Mn3CrV4 (space group P4/mmm, tetragonal) / DFT-r2SCAN / saturation magnetisation μ_0M_s: 0.12 T / DOS spin polarization at E_F: -32 %
V2Pd9In (space group P4/mmm) / DFT-r2SCAN / heat of formation: -0.36 eV atom⁻¹
Sn4O9P2 (space group P21/c, monoclinic) / r2SCAN shifted to the HSE06 gap / refractive index at 589 nm at 7° to the c axis: 2.02 / 589 nm index of refraction with vibration direction approximately normal to (100): 2.05 / refractive index along the b axis at 589 nm: 2.07
thallium selenate (Tl2SeO4) (space group P212121, orthorhombic) / DFT-r2SCAN / electron effective mass m_e* along the b direction: 0.77 m0 / m_e*[001]: 0.96 m0 / effective electron mass in the a direction: 1.0 m0